{"formula": "CsSrTaS4", "sg": "P21/m, monoclinic", "xc": "r²SCAN+rVV10", "effective mass of electrons [m_0]": 1.50}
{"formula": "C4H10N2O2", "sg": "Pnma, orthorhombic", "xc": "r²SCAN+rVV10", "effective mass of electrons [m_0]": 2.60}